Simulation summary

formula, symmetry, system, measured, theory, remark, result
zeta′-SnAu₅, -, -, -, LAK, -, density of states within about 0.4 eV of the Fermi level 0.272 states/eV per atom
zinc-blende HgSe, -, -, "density = 8.25 g/cm³ (sphalerite), a = 6.085 Å (tiemannite, synthetic, X-ray diffraction)", r²SCAN, -, density 7.818 g/cm³; mean distance to the nearest neighbour 2.682 Å; lattice constant a 6.193 Å; mean distance from Hg to its 4 nearest neighbours 2.682 Å
GaInAs₂, "P3m1, no. 156", "SL with (m, n) = (1, 1)", -, r²SCAN, -, volume 25.6 Å³/atom
HgCdC₂N₄, "P3̄m1, no. 164", "SL with (m, n) = (3, 3)", -, r2SCAN+D3(BJ), -, calculated band gap 1.36 eV
Al₂YLaO₆, "P4/mmm, no. 123", "SL with (m, n) = (2, 2)", -, evGW0@r2SCAN, -, median energy of the optical transitions 11.08 eV
In₂Ag₃Cu₃, "R3̄m, no. 166", "SL with (m, n) = (1, 1)", -, SG4, -, volume 15.8 Å³/atom
WC-type RuC, -, -, -, MACE-MPA-0 (machine-learned potential), doubtful: it relaxed to a cell whose proportions differ from the given one's by over 8%, formation energy 0.51 eV/atom
Cd₂Zn₂S₂SeTe, "P4̄, no. 81", "SL with (m, n) = (2, 2)", -, HSE06, -, onset of strong absorption (10 per μm) 3.536 eV; reflectance at 589 nm 20.25 %; refractive index at 589 nm 2.636; extinction coefficient at 589 nm 0.029; refractive index at 193 nm 2.576; extinction coefficient at 193 nm 1.810
Cu₂MoTaTi₂, "P2₁/m, no. 11", "SL with (m, n) = (2, 2)", -, MS0, -, density of states within about 0.4 eV of the Fermi level 0.701 states/eV per atom
MgCoPtIn, P4/mmm, 2 + 2 superlattice, -, TM, doubtful: it includes the strain energy of another functional's geometry, formation energy -0.27 eV/atom
Ni₂Co₂Fe, "P4/m, no. 83", "SL with (m, n) = (1, 1)", -, BLYP, -, magnetic moment 1.41 μB/atom
TaCdZnN₃, "Cm, no. 8", "SL with (m, n) = (2, 2)", -, HSE06, -, calculated band gap 2.66 eV